First-principles data

r²SCAN predicts that pyrite-type GeN$_{2}$ (Pa$\bar{3}$) (under biaxial strain of +1.5% in the (001) plane) has a ρ of 6.383 g/cm^3, an average nearest-neighbor distance ⟨d$_{NN}$⟩ of 1.638 Å, a d$_{min}$(Ge–first shell) of 1.997 Å, a longest center-to-vertex distance in the Ge coordination polyhedron of 2.040 Å and a (001) out-of-plane strain of -0.707 %.

PBEsol gives GaCd$_{2}$NaSe$_{4}$ (Pmn2$_{1}$) a m$_{h}$* (harmonic average over directions) of 0.354 m_e, a Voigt–Reuss–Hill shear modulus of 12.10 GPa, a Young's modulus (Voigt–Reuss–Hill average) of 33.11 GPa, an ω$_{max}$(Γ) of the simulation cell of 253.7 1/cm, a ν (Hill average) of 0.368 and a polycrystalline longitudinal sound velocity of 3.488 km/s.

PBEsol+DMFT gives RuIr2 (I4/mmm) a calculated band gap of 0.0 eV.

PET-OMAD-S (machine-learned potential) gives In$_{3}$TiN$_{4}$ (Pm) (remark: without LO-TO splitting) an ω$_{max}$(Γ) of 596 1/cm.